| crystal | symmetry | case | method | remark | surface energy [J/m^2] |
|---|---|---|---|---|---|
| Ti<sub>3</sub>In<sub>3</sub>Al<sub>2</sub> | P-62m, hexagonal | (10-10) face, 12.8 Å film | MS0 | doubtful: it includes the strain energy of another functional's geometry | 1.35 |
| EuFeO<sub>3</sub> | Pnma, orthorhombic | (1 0 0) face, 8.0 Å film | hybrid DFT (HSE06) | not the ground state; doubtful: it includes the strain energy of another functional's geometry | 0.81 |
| YB | Cmcm, orthorhombic | (1 0 0) face, 7.0 Å film | PET-MAD-S 1.6 (machine-learned potential) | - | 1.89 |
| CaZn<sub>2</sub>AlSi | I-4m2, tetragonal | (1 0 0) face, 8.0 Å film | rev-vdW-DF2 | doubtful: it includes the strain energy of another functional's geometry | 0.98 |
| LiN<sub>3</sub> | R-3m, rhombohedral | (11-20) face, 8.1 Å film | TM | doubtful: it includes the strain energy of another functional's geometry | 0.29 |
| Ta<sub>10</sub>W | C2/m, monoclinic | (0 0 1) face, 6.2 Å film | HSE03 | doubtful: it includes the strain energy of another functional's geometry | 3.06 |
| HfZrCu<sub>6</sub> | R-3, rhombohedral | (11-20) face, 11.1 Å film | vdW-DF3-opt2 | doubtful: it includes the strain energy of another functional's geometry | 1.93 |
| CoPt2Cu2 | R-3m | (10-11) surface, 6.9 Å film | DFT (r2SCAN) | - | 1.90 |
| NbWSi<sub>2</sub>C<sub>4</sub> | P3m1, trigonal | (11-20) face, 4.7 Å film | vdW-DF2 | doubtful: it includes the strain energy of another functional's geometry | 1.73 |
| Cs<sub>2</sub>BiF<sub>6</sub> | Fm-3m, cubic | (1 1 1) face, 21.5 Å film | DFT (PBEsol) | - | 0.05 |
| La2AgCu | Pmn21 | (100) surface, 7.0 Å film | r²SCAN+SOC | doubtful: it includes the strain energy of another functional's geometry | 0.94 |
| BaAsF | Cmcm, orthorhombic | (0 0 1) face, 4.3 Å film | r²SCAN+SOC | doubtful: it includes the strain energy of another functional's geometry | 0.54 |
| V<sub>5</sub>Pd<sub>7</sub> | C2/m, monoclinic | (1 0 0) face, 12.2 Å film | MEAM (force field) | - | 2.26 |
| Ir5ZnAl4 | P4/mmm | (110) surface, 8.4 Å film | rev-vdW-DF2 | doubtful: it includes the strain energy of another functional's geometry | 2.34 |
| Mg<sub>4</sub>In<sub>4</sub>Sn | I4/mmm, tetragonal | (0 0 1) face, 8.8 Å film | DFT (r2SCAN) | - | 0.60 |
| ScCuOS | P4/nmm, tetragonal | (1 0 0) face, 3.6 Å film | MACE-MPA-0 (machine-learned potential) | - | 0.57 |
| V<sub>5</sub>Pd | C2/m, monoclinic | (1 1 0) face, 11.4 Å film | r²SCAN+SOC | doubtful: it includes the strain energy of another functional's geometry | 2.67 |
| V<sub>2</sub>MnRu<sub>3</sub> | P4/mmm, tetragonal | (1 0 1) face, 11.3 Å film | MACE-MPA-0 (machine-learned potential) | not the ground state | 2.59 |
| CaRhP | P213 | (001) surface, 12.3 Å film | DFT (r2SCAN) | - | 1.38 |
| PtAu<sub>5</sub>Cu<sub>6</sub> | Immm, orthorhombic | (0 0 1) face, 11.8 Å film | PET-OMat-S (machine-learned potential) | - | 1.18 |
| CaFeO2Cl | C2/m | (100) surface, 9.4 Å film | DFT (PBEsol) | not the ground state | 0.56 |
| CaP<sub>4</sub> | P2<sub>1</sub>/c, monoclinic | (0 1 0) face, 7.7 Å film | vdW-DF3-opt2 | doubtful: it includes the strain energy of another functional's geometry | 0.95 |
| RbNa<sub>2</sub>TaSe<sub>4</sub> | I-42m, tetragonal | (1 0 0) face, 11.3 Å film | DFT (r2SCAN) | - | 0.23 |
| Sc<sub>5</sub>GeTe<sub>5</sub> | C2/m, monoclinic | (1 0 0) face, 6.0 Å film | DFT-LDA | doubtful: it includes the strain energy of another functional's geometry | 1.19 |